First-principles data

SiC (F-43m), P on C's site at the C core of the Lomer edge dislocation, Burgers vector 1/2⟨110⟩, line along ⟨110⟩, glide plane (001), core structure: 5/7 ring, one defect per 12.3 Å of line by HSE06 on r²SCAN geometries (remark: the same calculation in r2SCAN missed its lab check in Si; the crystal between the cell's cores is strongly sheared) → defect–dislocation binding energy for q = +1, positive for attraction 1.41 eV
Si (Fd-3m), interstitial V at the perfect 60° dislocation, Burgers vector 1/2⟨110⟩, line along ⟨110⟩, glide plane (111), core structure: glide set, with a 5/7 ring and its core atoms paired along the line, one defect per 15.4 Å of line by r2SCAN (remark: this method missed its lab check) → defect–dislocation binding energy for q = +2, positive for attraction 0.34 eV